DFT results

CCSD(T)//ωB97X-D3(BJ) run on gas-phase negative ion formation via e⁻ + SeCl(NH2) → Se(NH2)⁻ + Cl (remark: not checked against measurements) finished: thermochemical onset at 0 K = 1.13 eV
rev-vdW-DF2 run on reaction Mo(N(CH3)2)3(NH)* → Mo(N(CH3)2)3N* + H* on Mo/N-terminated β-Mo2N(001) (remark: this method puts whole depositions too far uphill) finished: ΔE of reaction with adsorbates at infinite separation = -0.19 eV
DD-PBE0 run on nitrogen-on-oxygen substitutional defect in amorphous indium-gallium-zinc oxide (In:Ga:Zn molar ratio of 2:1:2), O site, original bond lengths Zn–O 1.88 Å, Ga–O 2.07 Å, In–O 2.16 and 2.34 Å, EF at the CBM, referenced to ½N2 and ½O2 (remark: a learned potential made the glass; not checked against measurements, and a related check on crystals missed; one site in one model) finished: defect formation energy E^f[X^q] for q = +1 = 5.74 eV, defect formation energy E^f[X^q] for q = -1 = 3.60 eV
r²SCAN+rVV10 run on F/NH-terminated amorphous Si3N4 (4.3 F nm⁻², 4.3 NH nm⁻²), reaction Ru(tmm)(CO)3 → Ru(tmm)(CO)2* + CO (Ru(tmm)(CO)3 = tricarbonyl(trimethylenemethane)ruthenium), 1.16 nm² supercell (remark: this method missed its lab check on barriers; its edge-sharing tetrahedra may be unusually reactive; one patch of a glass that a learned potential made; the slab has a lower form) finished: activation energy from the adsorbed state = 1.88 eV, energy of the transition state with respect to the separated reactants = 1.21 eV
r²SCAN run on W at an Ru site in a-Ru50Ta50, average over sites (remark: not checked against measurements; a learned potential made the glass; some hops don't start from their lowest state; only 2 sites gave a value; sites were chosen for an easy hop of the host's atom) finished: attractive interaction energy with a neighbouring Ru vacancy (negative if repulsive) = -0.21 eV, migration barrier into a neighboring Ru vacancy = 0.55 eV
rev-vdW-DF2//r²SCAN+rVV10 run on SiH2Cl2 on mono-Cl-terminated Ge(100)-(2×1), both dimer atoms carrying one Cl each, associative (non-dissociative) adsorption at 0.78 nm⁻² (remark: not checked against measurements) finished: Ead (negative values indicate attraction to the surface) = -0.22 eV
PBE0-D4//rev-vdW-DF2 run on the sublimation Ga2(C5H10N)2H4(s) → Ga2(C5H10N)2H4(g) (C5H10N has SMILES C1CC[N-]CC1), molecular crystal, space group P21/c, 2 formula units per primitive cell (remark: the same calculation in rev-vdW-DF2 missed its lab check on differences between like compounds) finished: vibrationless sublimation energy Δ_subE at 0 K = 101.9 kJ mol⁻¹, enthalpy change on sublimation at 298 K = 97.5 kJ mol⁻¹, D4 dispersion contribution to the static sublimation energy = 105.9 kJ mol⁻¹
r²SCAN on HSE06 geometries run on wurtzite zinc oxide [#186], pair made of a vacant zinc site and an indium-on-zinc substitution, charge 0, spin 1/2, about C1 symmetry, nucleus: O with 4 Zn at 1.96 to 1.99 Å, 3.01 Å from the atom with the most spin (remark: in a test radical the isotropic part was over 25% off the all-electron value) finished: a_iso(¹⁷O) = -4.78 MHz, ¹⁷O dipolar hyperfine coupling T (A∥ = a_iso + 2T) = -7.33 MHz